Calculated properties

According to r²SCAN, Ba9In4H [I4/m] has a C16 of -0.3 GPa.

At the r²SCAN level, V6Mo5Fe [Immm, no. 71] shows a C44 of 57.3 GPa, a C55 of 130 GPa and a C66 of 61.0 GPa.

According to r2SCAN+U, NiV3(PO4)4 [Pm] has a C46 of 0.1 GPa.

According to r²SCAN, Sc8Zr [Fmm2, no. 42] has a C44 of 45.5 GPa, a C55 of 45.2 GPa and a C66 of 44.8 GPa.

At the r²SCAN level, MnRhIrGa [F-43m, no. 216] shows a C11 of 286 GPa, a C12 of 184 GPa and a C44 of 127 GPa.

According to r²SCAN, Mg4Sb2O9 [P-3c1, no. 165] has a C11 of 290 GPa, a C12 of 109 GPa, a C13 of 80.8 GPa, a C33 of 284 GPa, a C44 of 86.5 GPa and a C14 of 10.4 GPa.

At the r²SCAN level, Cu11Sb3 [Amm2, no. 38] shows a C11 of 191 GPa, a C12 of 102 GPa, a C13 of 107 GPa, a C22 of 165 GPa, a C23 of 90.1 GPa and a C33 of 134 GPa.

At the r²SCAN level, ScWMo4 [C2/m, no. 12] shows a C46 of 2.3 GPa.

At the r²SCAN level, La4Co2Zn3 [P2/m, no. 10] shows a C11 of 69.6 GPa, a C12 of 32.7 GPa, a C13 of 30.7 GPa, a C22 of 75.1 GPa, a C23 of 43.1 GPa and a C33 of 83.6 GPa.

According to r²SCAN, Ba3Pd2Ga2 [Immm, no. 71] has a C11 of 58.3 GPa, a C12 of 29.2 GPa, a C13 of 40.5 GPa, a C22 of 52.2 GPa, a C23 of 22.6 GPa and a C33 of 38.8 GPa.

At the r²SCAN level, Ca2Au3Zn2 [C2/m] shows a C11 of 92.2 GPa, a C12 of 58.2 GPa, a C13 of 51.8 GPa, a C22 of 97.5 GPa, a C23 of 60.8 GPa and a C33 of 107 GPa.

According to r²SCAN, Sr2SiS8O28 [P2_1/c, no. 14] has a C11 of 42.6 GPa, a C12 of 14.1 GPa, a C13 of 11.5 GPa, a C22 of 45.5 GPa, a C23 of 17.0 GPa and a C33 of 44.5 GPa.